Simulation summary

polar Pca2_1 HfO<sub>2</sub>(001) slab between the N faces of two ZrN(111) electrodes shorted together, abrupt monodomain MFM stack, ferroelectric of 8 cation layers, rs-ZrN strained to its lattice, P with respect to cubic fluorite | r2SCAN+rVV10 (remark: the same calculation in HSE06 missed its lab check; the electrode is strained by up to 6.9%; an electrode reconstructed) | hole injection barrier at the electrode to which the polarization points: 1.04 eV
short-circuited NiSi<sub>2</sub>(001)/ZrO<sub>2</sub>(001)/NiSi<sub>2</sub>(001) capacitor with a ferroelectric Pca2_1 film and Ni-terminated electrodes, t<sub>FE</sub> = 8 cation layers, NiSi<sub>2</sub> (fluorite type) strained to match the FE, single domain, abrupt electrode/FE interfaces, P = 0 for cubic fluorite | HSE06 band edges on the r2SCAN+rVV10 line-up (remark: this method missed its lab check; the electrode is strained by up to 5.8%) | hole injection barrier at the electrode to which the polarization points: 2.31 eV
Pt/o-Hf<sub>0.5</sub>Zr<sub>0.5</sub>O<sub>2</sub>/Pt stack in short circuit ((001)-oriented Pca2_1 film, (111)-oriented metal), 8 cation layers thick, ordered alloy, fcc Pt strained to match the film, abrupt interfaces, single domain, polarization relative to cubic fluorite | PBEsol with a finer k-mesh on r2SCAN+rVV10 geometries (remark: the same calculation in HSE06 missed its lab check; the electrode is strained by up to 5.7%; an electrode reconstructed) | hole injection barrier at the electrode to which the polarization points: 1.28 eV